DFT results

Ga₂O₃ in the amorphous state, O atom (neighbours Ga at 1.83 Å (which has 4 O), Ga at 1.94 Å (5 O), Ga at 2.09 Å (5 O); 1.63 Å from the defect) at an O vacancy (charge +2; the missing O was bonded to 3 Ga; nearest metals Ga at 1.9 Å, Ga at 1.9 Å, Ga at 2.0 Å, Ga at 3.1 Å and Ga at 3.2 Å) by r2SCAN with half a core hole (remark: such values missed their lab check; a learned potential made the glass) -> shift of the onset of the O K-edge absorption (relative to the same atom without the defect) -0.21 eV, shift of the centroid of the O K-edge absorption (relative to the same atom without the defect) -0.28 eV